DFT results

[PBEsol] Rh2Ga2Ge (rhodium gallium germanide) in P-3m1, No. 164: compression modulus = 158 GPa